Calculated properties

When CH3CH2I(ads) → CH3CHI(ads) + H(ads) on the Cu(111) surface is calculated with rev-vdW-DF2, the d_TS(C-H), breaking bond is 1.63 Å, the ν‡ (magnitude of the imaginary frequency, fixed slab) is 917 cm-1, the net Bader charge of the adsorbate at the transition state is -0.17 e and the zero-point vibrational energy correction to the forward reaction barrier is -0.20 eV.

When the reaction BuSH → SBu* + H* (by S-H scission, opening one of the surface's Si-Si bonds; BuSH = butanethiol) on H-capped silicon (100)-(2×1) surface, one H on each atom of the dimers (1.18 nm² periodic slab model) is calculated with r2SCAN+rVV10, the length of the H-Si bond created by the reaction, measured in the product is 1.49 Å and the length of the S-Si bond created by the reaction, measured in the product is 2.15 Å.

We ran DD-PBE0 on HSE06 geometries on a C substitutional on O next to an O monovacancy in monoclinic HfO2 (charge +1, spin 1/2, on the O site with 4 Hf at a mean 2.20 Å and the O site with 3 Hf at a mean 2.08 Å, about C1 symmetry, nucleus: Hf with 6 O at 2.05 to 2.23 Å and 1 C at 2.34 Å, 2.34 Å from the atom with the most spin) (remark: this charge is never the stable one) and found that its site spin magnetisation (Voronoi-cell integration) is 0.048 electrons.

We ran ωB97M-V//r2SCAN+rVV10 on the etch step HF(g) → F (on 3 Y) + H (on 1 O) (HF splitting its H-F bond, starting over Y and O) on clean Y2O3(111) slab with the bixbyite structure (in-plane supercell area: 1.94 nm2) (remark: not checked against measurements) and found that its reaction energy from the separated reactants to the product is -3.18 eV.

We ran DFT (r2SCAN) on Sn substituting for Zn, with H added, near the a-Al2O3/a-InGaZn4O7 interface (depth in a-InGaZn4O7 = 6.8 Å, relative to interface 1) (remark: one site in one model; not checked against measurements) and found that its passivation reaction energy referenced to H2 molecules, with the Fermi level at mid-gap of amorphous InGaZn4O7 (negative = exothermic) is -0.83 eV.

We ran optB88-vdW//r2SCAN+rVV10 on the reaction CoCp2 → C10H9Co* + H* (by C-H scission; CoCp2 = bis(cyclopentadienyl)cobalt) at a full inhibitor layer of (dimethylamino)trimethylsilane (bound by SiMe3(NMe2) → SiC5H14N* + ½ H2; 2.0 per nm²), less one molecule per cell, on clean Co(0001) (1.47 nm² periodic slab model) (remark: not checked against measurements; its electronic state is in doubt) and found that its transition-state energy referenced to the reactants at infinite separation is -0.94 eV, its E_a from the adsorbed state is 0.42 eV, its transition-state destabilization by the inhibitor (positive if raised), inhibited minus uninhibited surface at their respective best sites is 0.08 eV and its reaction energy to the adsorbed products, relative to the separated reactants is -1.68 eV.

When the gas-phase dissociation GeMe⁺ → Ge + CH3⁺ is calculated with ωB97M-V//ωB97X-D3(BJ) (remark: not checked against measurements; an atom's spin-orbit lowering may be too small), the 0 K dissociation energy is 5.45 eV.

We ran HSE06-D3(BJ)//r2SCAN+rVV10 on the reaction Mg(CO)2* + 2 Cl* → Mg vacancy + MgCl2(CO)2(g) at a top Mg atom (originally bonded to 5 Cl) on MgCl2 (10-14) (in-plane supercell area: 1.56 nm2) (remark: not checked against measurements; a state may be metastable) and found that its desorption energy (E_des) of the etch product is 2.61 eV.

We ran rev-vdW-DF2 on cleavage of fluorine from surface-bound MoF6, with MoF5 and F both staying adsorbed, on Mo3Si(110) terminated by silicon (remark: this method missed its lab check; the barrier may be too low, as DFT didn't follow the whole path) and found that its E_a from the adsorbed reactant is 0.56 eV and its apparent activation energy relative to the gas-phase reactant is -1.42 eV.

We ran DFT (r2SCAN) on Al,F-codoped monoclinic HfO2 (P21/c) with Al on 3.12% of cation sites and F on 1.56% of anion sites (fully relaxed Hf31AlO63F supercell, one special quasi-random structure) and found that its mean strain-clamped static permittivity, electronic plus ionic is 17.4, its ε_min^S (static, smallest principal value) is 14.5, its intermediate principal component of the static permittivity tensor (clamped) is 18.3 and its ε_max^S (static, largest principal value) is 19.6.

We ran r2SCAN+rVV10 on tetragonal (P42/nmc) Hf0.5Zr0.5O2 with Gd on 6.25% of the cation sites and compensating vacancies on 1.56% of the O sites (clamped to the polar phase's (111) plane at +2% biaxial strain, in its own lowest orientation, one quasi-random Hf15Zr15Gd2O63 cell) (remark: this method missed its lab check; the tetragonal cell is distorted, and is tetragonal only on average) and found that its mean strain-clamped static permittivity, electronic plus ionic is 33.6, its static ε^S_33 in the film frame, fourfold axis at ~55° to the film normal is 31.9, its ε_min^S (static, smallest principal value) is 19.9, its intermediate principal component of the static permittivity tensor (clamped) is 35.5 and its ε_max^S (static, largest principal value) is 45.3.

When gaseous MoOF4 (name: tetrafluorooxomolybdenum) is calculated with ωB97M-V//ωB97X-D3(BJ) (remark: not checked against measurements), the ionisation energy (vertical) is 14.38 eV, the adiabatic ionization potential is 13.25 eV, the VEA is 2.94 eV, the electron affinity (adiabatic) is 3.52 eV and the E(neutral) − E(anion) at the anion's equilibrium geometry is 4.01 eV.